First-principles data

When Pt<sub>9</sub>Cu<sub>2</sub>In in P4/mmm, No. 123 is calculated with vdW-DF3-opt1, the DOS near E<sub>F</sub> (about ±0.4 eV) is 0.847 states/eV per atom. When Rh3NiPt3 in Cmcm is calculated with PBEsol, the DOS near E<sub>F</sub> (about ±0.4 eV) is 1.507 states/eV per atom, the degree of spin polarisation around E<sub>F</sub> is -6.73 %, the maximum spin magnetic moment on a single atom is 0.619 Bohr magnetons and the mixing enthalpy with respect to I4/mmm Rh<sub>3</sub>Ni<sub>4</sub> and I4/mmm Rh<sub>3</sub>Pt<sub>4</sub> is -25.80 meV atom⁻¹. When FeCo<sub>2</sub>B in Pnma, No. 62 is calculated with PBEsol, the DOS near E<sub>F</sub> (about ±0.4 eV) is 0.939 states/eV per atom, the degree of spin polarisation around E<sub>F</sub> is -49.94 % and the maximum spin magnetic moment on a single atom is 2.243 Bohr magnetons. When HfWRuC in P-6m2 is calculated with MGGAC, the DOS near E<sub>F</sub> (about ±0.4 eV) is 0.505 states/eV per atom. When a neutral vacant aluminum site in BaMgZn<sub>2</sub>Al<sub>2</sub> in P-3m1, No. 164 (24-atom cell) is calculated with N12, the DOS near E<sub>F</sub> (about ±0.4 eV) is 0.486 states/eV per atom. We ran PBEsol on aluminum-site tin (site 2 of 3) in La<sub>2</sub>Au<sub>3</sub>GaAl<sub>4</sub> in P-4m2, No. 115 (12.5% Sn) and found that its DOS near E<sub>F</sub> (about ±0.4 eV) is 0.430 states/eV per atom. When Co<sub>19</sub>PdB<sub>8</sub>P<sub>4</sub> in C2/m, No. 12 is calculated with r²SCAN, the DOS near E<sub>F</sub> (about ±0.4 eV) is 0.557 states/eV per atom, the degree of spin polarisation around E<sub>F</sub> is -37.86 % and the maximum spin magnetic moment on a single atom is 1.339 Bohr magnetons. We ran LAK on neutral hydrogen at an interstitial site in Ta<sub>3</sub>W<sub>2</sub> in I4/mmm, No. 139 (25-atom cell) and found that its DOS near E<sub>F</sub> (about ±0.4 eV) is 0.796 states/eV per atom.